Calculated properties

- Rh(110) slab with a single F-for-Rh substitution at 5.2 Å depth: r²SCAN+rVV10 on rescaled rev-vdW-DF2 geometries (remark: the same calculation in rev-vdW-DF2 missed its lab check on pure metals) substitution energy (F taken from gaseous HF minus ½ H2, Rh returned to solid Rh) 3.45 eV
- Ga in place of one Pd atom in the top plane of the Pd(111) surface: BEEF-vdW on rescaled rev-vdW-DF2 geometries (remark: the same calculation in rev-vdW-DF2 missed its lab check on pure metals) substitution energy (Ga taken from gaseous GaH3 minus 3/2 H2, Pd returned to solid Pd) -3.51 eV, segregation energy (from the like site 4.5 Å deep, negative if this site is favored) -0.09 eV
- Nb on W's site in amorphous W2N, mean over sites: DFT-r2SCAN (remark: not checked against measurements; a learned potential made the glass) substitution energy (against bulk Nb and bulk W) -0.65 eV
- single Cl-for-Ru substitution 4.3 Å under the terminating Al plane of RuAl(100): rev-vdW-DF2 (remark: this method missed its lab check on pure metals) substitution energy (Cl taken from gaseous HCl minus ½ H2, Ru returned to solid Ru) 3.20 eV